First-principles data

- lead fluorochloride in P31m, #157: r²SCAN+rVV10 net magnetic moment 0.00 μB/atom
- Pb2YSbO6 in C2/c, #15: r²SCAN net magnetic moment 0.00 μB/atom
- Pr4O4TeSe in P4/mmm: r²SCAN (remark: 4f moments left out) net magnetic moment 0.00 μB/atom
- Ni3PdBe4 in Im-3m, #229: r²SCAN (remark: the magnetic order is undecided) net magnetic moment 0.05 μB/atom
- Cs3In5Ga4 in I-4m2, #119: r²SCAN net magnetic moment 0.00 μB/atom
- Cu3S2 in P-421m, #113: r²SCAN net magnetic moment 0.13 μB/atom
- BiInSe3 in R-3m, #166: r²SCAN+rVV10 net magnetic moment 0.00 μB/atom
- CsAgCl2 in R-3m, #166: r²SCAN net magnetic moment 0.00 μB/atom
- KSbO2 in C2/c: r²SCAN net magnetic moment 0.00 μB/atom
- calcium pernitride in I4/mmm, #139: GGA-PBEsol net magnetic moment 0.00 μB/atom
- ordered SrZr0.5Ti0.5O3 in P21/c, #14: r²SCAN net magnetic moment 0.00 μB/atom
- Heusler ScNi2Sn in Fm-3m, #225: r²SCAN net magnetic moment 0.00 μB/atom
- YRhH in P4/mmm, #123: r²SCAN net magnetic moment 0.00 μB/atom
- Ca2MnCdSb2F2 in P-4m2, #115: r²SCAN net magnetic moment 0.00 μB/atom
- KLiCdS2 in I-4m2, #119: r²SCAN net magnetic moment 0.00 μB/atom
- Sr5Tl4I2 in I4/mmm, #139: r²SCAN+rVV10 net magnetic moment 0.00 μB/atom